Task: estimate the GGA-PBEsol result for the band of the antisymmetric Si-C stretch of CH3 bonded to Si (mixed with the rock of CH3 bonded to Si; motion of the slab's own bonds; one mode per cell) at the reacting site before the step O-H* + HfCl4 → O-HfCl3* + HCl on α-cristobalite SiO2(101) with 2.4 OSiMe3 and 2.4 OH per nm² (1.6 nm² cell) (remark: such values missed their lab check in r2SCAN+rVV10; one of several forms of this termination; less sure, as it couples to atoms that were held).
Answer: wave number (harmonic) 777 cm⁻¹